CSi₁₁ in Pm, #6, ε_biax = +1% in the (001) plane / LDA / N(E) within ~0.4 eV of E_F 0.061 states/eV per atom
Ag₂CuO₃ in C2/c, #15, uniaxial [100] strain of +3% / LDA / N(E) within ~0.4 eV of E_F 0.502 states/eV per atom
NbO₈Si₂Zr in I4̄, #82 / PW91 (remark: doubtful) / N(E) within ~0.4 eV of E_F 0.243 states/eV per atom
Cu₅In₃O₄ in Cm, #8 / PBE+D3(BJ) (remark: doubtful) / N(E) within ~0.4 eV of E_F 0.198 states/eV per atom
Fe2Ni in Cmmm / PBEsol / N(E) within ~0.4 eV of E_F 0.976 states/eV per atom / spin polarization P close to the Fermi level -52.38 % / maximum local spin moment 2.712 μ_B
CuIn₂Sn₃ in P6₃/mmc, #194 / rev-vdW-DF2 (remark: doubtful) / N(E) within ~0.4 eV of E_F 0.501 states/eV per atom
RuCo2NiSi8 in P2/m, +1% biaxial strain in the (001) plane / PBEsol (remark: doubtful: the average over energy may be far from the value at the Fermi level itself, and can even change the other way) / N(E) within ~0.4 eV of E_F 0.344 states/eV per atom
Pt₅SSe₅Te₄ in P3m1, #156 / optB86b-vdW (remark: doubtful: the average over energy may be far from the value at the Fermi level itself, and can even change the other way) / N(E) within ~0.4 eV of E_F 0.330 states/eV per atom
Ta5Ge3 in I4/mcm, +1.2% biaxial strain in the (001) plane / PBEsol / N(E) within ~0.4 eV of E_F 0.383 states/eV per atom / energy relative to the unstrained structure 5.620 meV atom⁻¹ / direction-averaged in-plane stress σ_ip (positive for tension) 4.437 GPa
BaFe₄Se₆Sr in Amm2, #38, FM / PBE / N(E) within ~0.4 eV of E_F 0.624 states/eV per atom / spin polarization P close to the Fermi level 5.70 % / maximum local spin moment 2.928 μ_B
CuHf₅Sn₃ in P6₃/mcm, #193 / PBE / N(E) within ~0.4 eV of E_F 0.696 states/eV per atom
Ca₃Fe₂O₆ in I4/mmm, #139 / LDA (remark: doubtful) / N(E) within ~0.4 eV of E_F 0.473 states/eV per atom